Simulation summary

HSE06 on r2SCAN geometries predicts that an O atom (neighbours Zn at 1.88 Å (which has 4 O), Zn at 1.92 Å (4 O), Zn at 1.98 Å (4 O), Zn at 2.14 Å (5 O); 3.51 Å from the defect) at an O vacancy (charge 0; the missing O was bonded to 1 In, 1 Ga and 2 Zn; nearest metals Zn at 1.7 Å, Zn at 1.7 Å, Ga at 1.7 Å, In at 2.4 Å and In at 3.4 Å) in a-InGaZnO4 obtained at a quenching rate of 270 K ps⁻¹ (remark: such values missed their lab check; a learned potential made the glass; includes a lasting rearrangement of the glass; the sign means little, as η is near 1) has a ¹⁷O QCC (C_Q) of 3.50 MHz and an EFG asymmetry parameter η of 0.90.